Simulation summary

crystal & case & functional & remark & result \\
\hline
AlP (F-43m) with O on 6.25% of the P sites (1.5×10²¹ cm⁻³) & periodic array of neutral dopants, at the undoped r2SCAN lattice, site symmetry 3m, no spin-orbit coupling & r²SCAN & not checked against measurements & mag. moment/dopant 1 μB; local magnetic moment of O 0.06 μB; magnetic moment on the ligands of O 0.17 μB \\
HfS2 (P-3m1) with V on 2.08% of the Hf sites (3.1×10²⁰ cm⁻³) & bulk layered crystal, periodic array of neutral dopants, at the undoped r2SCAN+rVV10 lattice, no spin-orbit coupling & LAK on r2SCAN+rVV10 geometries & not checked against measurements & mag. moment/dopant 1 μB; local magnetic moment of V 1.08 μB; magnetic moment on the ligands of V -0.11 μB \\
MgZnO$_{2}$:Ce (space group Pmc2₁) with Ce substituting 12.5% of Zn, [Ce_Zn] = 2.6×10²¹ cm⁻³ & periodically doped ordered alloy, neutral impurities, r2SCAN cell parameters from before doping, excluding SOC & r²SCAN & not checked against measurements; dopant states pin the Fermi level, so the carrier count is an estimate & mag. moment/dopant 1.15 μB; local magnetic moment of Ce 0.94 μB; magnetic moment on the ligands of Ce -0.04 μB \\
2H-stacked MoS$_{2}$ (P63/mmc) in which iron substitutes for 4.17% of the molybdenum atoms (impurity density 7.7×10²⁰ cm⁻³) & 3D bulk layered phase, charge-neutral ordered dopants, undoped r2SCAN+rVV10 cell, mm2 dopant site, no spin-orbit & r2SCAN on r2SCAN+rVV10 geometries & not checked against measurements; another form is close in energy, and other methods may prefer it & mag. moment/dopant 2 μB; local magnetic moment of Fe 1.53 μB; magnetic moment on the ligands of Fe -0.07 μB \\